Computed values

SiSb [R3m] by rVV10 -> density of states N(E) averaged over approximately EF ± 0.2 eV 0.034 states/eV per atom, GH 19.88 GPa, E_Hill 49.25 GPa, C11 96.48 GPa, C12 25.98 GPa, C13 14.41 GPa
Ni2PdLu3 [P4/mmm], (100)-plane biaxial strain: +1% by r²SCAN -> density of states N(E) averaged over approximately EF ± 0.2 eV 0.585 states/eV per atom, strain energy per atom 1.776 meV/atom, mean in-plane normal stress in the tension-positive convention 1.758 GPa
layered perovskite Sr2RuO4 [I4/mmm] by LDA -> density of states N(E) averaged over approximately EF ± 0.2 eV 0.491 states/eV per atom
La2RhGa4Ge2 [I4/mmm] by r²SCAN -> density of states N(E) averaged over approximately EF ± 0.2 eV 0.420 states/eV per atom